Formula, Space group, Case, Functional, Remark, Result
Sc3In5, Cmmm, "neutral In vacancy (site 2 of 3), 32-atom cell", r²SCAN+SOC, -, density of states N(E) averaged over approximately E_F ± 0.4 eV 0.614 states/eV per atom
Pt2Si, P31m, -, optB86b-vdW, -, density of states N(E) averaged over approximately E_F ± 0.4 eV 0.218 states/eV per atom
monoclinic Zn2SiGeP4, Pm, -, PBEsol, -, density of states N(E) averaged over approximately E_F ± 0.4 eV 0.142 states/eV per atom
cubic ZnSr3N, Pm-3m, -, rev-vdW-DF2, -, density of states N(E) averaged over approximately E_F ± 0.4 eV 0.772 states/eV per atom
tetragonal CuRh2Nb, P4/mmm, "neutral vacancy on the copper sublattice, simulation box of 32 atoms", HSE06, -, density of states N(E) averaged over approximately E_F ± 0.4 eV 0.193 states/eV per atom
YbAl2, Fd-3m, "neutral Al vacancy, 24-atom cell", r²SCAN+D3(BJ)-ATM, "doubtful: the average over energy may be far from the value at the Fermi level itself, and can even change the other way", density of states N(E) averaged over approximately E_F ± 0.4 eV 3.087 states/eV per atom
Ti5Se4, I4/m, "La substituting for Ti (7-fold site), 6.67% La", HISS, -, density of states N(E) averaged over approximately E_F ± 0.4 eV 0.353 states/eV per atom
beta-AuTi3, -, "cadmium dopant on a gold site, 1-in-16 replacement", vdW-DF2, -, density of states N(E) averaged over approximately E_F ± 0.4 eV 1.302 states/eV per atom
tetragonal Sn3Pt12Ti, P4/mmm, "neutral tin antisite on the platinum site (site 2 of 5), simulation box of 32 atoms", PBEsol, -, density of states N(E) averaged over approximately E_F ± 0.4 eV 0.518 states/eV per atom
tetragonal Rh2IrTi3, P4/mmm, "manganese dopant on a titanium site (next to 4 Ir, 4 Rh and 4 Ti), 1-in-12 replacement", HSEsol, -, density of states N(E) averaged over approximately E_F ± 0.4 eV 0.478 states/eV per atom; spin polarization around the Fermi energy -8.03 %; total spin moment per cell 2.572 μ_B; max. atomic spin moment m_s 4.287 μ_B
hexagonal Co3Ti5, P63/mcm, "neutral titanium antisite on the cobalt site, simulation box of 32 atoms", HSE06, -, density of states N(E) averaged over approximately E_F ± 0.4 eV 0.681 states/eV per atom
cubic GaCr6Ge, Pm-3, "zinc dopant on a gallium site, 1-in-4 replacement", r2SCAN, -, density of states N(E) averaged over approximately E_F ± 0.4 eV 0.689 states/eV per atom